- ordered Ga0.5Al0.5N (space group P3m1), +1% biaxial strain in the (0001) plane: HSE06@PBE calculated E_gap 3.81 eV
- Ti2CuAl (space group Cmmm), +3.6% uniaxial strain along [100]: DFT (r2SCAN) first-shell Ti bond distance (max.) 2.850 angstrom, average Poisson strain -1.295 %
- tetragonal germanium disulfide (space group I-42d), -0.5% biaxial strain in the (110) plane: DFT (LDA) calculated E_gap 2.21 eV [measured: unstrained GeS2 (amorphous): optical gap 3.07 eV]
- CuTlO2 (space group P4/mmm), at 12 GPa: DFT-PBE density of states within about 0.2 eV of the Fermi energy 0.321 states/eV per atom, average Fermi velocity 5.498 10⁵ m/s
- Cd3In (space group Immm), +1.6% uniaxial strain along [100]: PET-MAD-S 1.6 (machine-learned potential) energy relative to the unstrained structure 1.310 meV per atom, uniaxial stress (tension positive) 1.058 GPa
- Li2Ag3 (space group I4/mmm): DFT-PBEsol (remark: doubtful: the k-mesh, or the interpolation on it, may be too coarse) density of states within about 0.2 eV of the Fermi energy 0.285 states/eV per atom
- ordered Ta0.5Nb0.5Co2 (space group P-6m2), +2% biaxial strain in the (0001) plane: DFT-PBEsol volume 12.5 Å^3/atom
- MgCdSn2P4 (space group I-4), +1% biaxial strain in the (001) plane: PET-OMat-S (machine-learned potential) volume 26.1 Å^3/atom
- Pb4S2SeTe (space group Pm): DFT (LDA) volume 27.9 Å^3/atom
- YAgMn3O8 (space group P3m1): PBE+U maximum local spin moment 3.180 μB
- MgZn5S6 (space group Pmm2): DFT-PBE E_f -0.93 eV per atom
- ordered In0.75Ga0.25Se (space group P3m1), +2% uniaxial strain along [11-20]: HSE06@PBE calculated E_gap 0.80 eV